When Tl3VSe3S (R3m) is calculated with r2SCAN0, the theoretical E_gap is 3.00 eV.
When RbO3Br (R3m) is calculated with PBE0@PBE (remark: doubtful: the step to a band edge, which was taken from another method's bands, may not hold here), the theoretical E_gap is 6.30 eV.
We ran r2SCAN meta-GGA on HfTa2C3(001) (Immm) (19.2 Å film) and found that its theoretical E_gap is 0.00 eV.
When ordered Si0.5Sn0.5(100) (Pmma) (4.1 Å film, hydrogen-capped) is calculated with DFT-LDA, the theoretical E_gap is 1.73 eV.